Simulation summary

## hafnium diselenide, point defect Pt_Hf in a sheet, 1 in 12
DFT-PBEsol results
length of lattice vector a: 3.686 Å
geometric thickness (center to center of the outermost atoms): 3.152 Å
average nearest-neighbor distance at the 6-coordinate dopant site: 2.550 Å
ΔA_atom/A_atom: -1.107 %

## hafnium zirconium nitride (HfZr3N4) [No. 221], point defect Nb_Hf, 1 in 4
DFT-r2SCAN results
length of lattice vector a: 4.564 Å
average nearest-neighbor distance at the 6-coordinate dopant site: 2.346 Å
change in average atomic volume: -0.296 %

## In2AlP3 [Imm2]
DFT-PBEsol results
length of lattice vector a: 4.054 Å
unit-cell edge length b: 12.15 Å
unit-cell parameter c: 5.730 Å
volumetric mass density: 4.112 g/cm³
average nearest-neighbor distance: 2.422 Å
minimum atomic pair distance r_min: 2.359 Å

## MgZn3S2Se2 [No. 156], point defect In_Zn (next to 4 Se), 1 in 12
DFT-PBEsol results
length of lattice vector a: 3.949 Å
unit-cell parameter c: 13.14 Å
average nearest-neighbor distance at the 4-coordinate dopant site: 2.673 Å
change in average atomic volume: 2.523 %

## alpha-germanium monosulfide [No. 62], point defect Sb_S, 1 in 16
DFT-PBEsol results
length of lattice vector a: 10.23 Å
unit-cell edge length b: 3.677 Å
unit-cell parameter c: 4.244 Å
average nearest-neighbor distance at the 3-coordinate dopant site: 2.723 Å
change in average atomic volume: 1.779 %

## TaMo3S5Se3 [Pm], Cl substituting for S (site 3 of 5), 20% Cl
PBE+D3(BJ) results
length of lattice vector a: 5.576 Å
unit-cell edge length b: 3.220 Å
unit-cell parameter c: 12.41 Å
average nearest-neighbor distance at the 3-coordinate dopant site: 2.487 Å
change in average atomic volume: 0.354 %

## V-Al-Bi compound VAlBi [No. 151]
DFT-PBE results
length of lattice vector a: 5.195 Å
unit-cell parameter c: 7.244 Å
volumetric mass density: 8.441 g/cm³
average nearest-neighbor distance: 2.824 Å
minimum atomic pair distance r_min: 2.806 Å

## Ge7Si5 [Cm], In substituting for Si (site 5 of 5), 20% In
DFT-r2SCAN results
length of lattice vector a: 14.92 Å
unit-cell edge length b: 3.933 Å
unit-cell parameter c: 9.650 Å
average nearest-neighbor distance at the 4-coordinate dopant site: 2.591 Å
change in average atomic volume: 4.957 %

## trigonal Se [P3121]
r2SCAN+D3(BJ) results
length of lattice vector a: 4.320 Å
unit-cell parameter c: 5.019 Å
lab value: a = 4.366, c = 4.954 Å (gray hexagonal)

## BiCuSeO [No. 129]
DFT (LDA) results
length of lattice vector a: 3.865 Å
unit-cell parameter c: 8.824 Å
lab value: a = 3.926, c = 8.925 Å (tetragonal layered, XRD refinement)

## CaFCl [P63/mmc]
DFT-PBE results
length of lattice vector a: 3.933 Å
unit-cell parameter c: 8.391 Å
volumetric mass density: 2.793 g/cm³
average nearest-neighbor distance: 2.544 Å
minimum atomic pair distance r_min: 2.271 Å

## sodium scandium oxide (NaScO2) [No. 166], point defect Zn_Na, under +4.5% of biaxial strain in the (0001) plane, 1 in 7
DFT-PBEsol results
length of lattice vector a: 3.292 Å
unit-cell parameter c: 15.94 Å
average nearest-neighbor distance at the 6-coordinate dopant site: 2.508 Å
change in average atomic volume: 0.317 %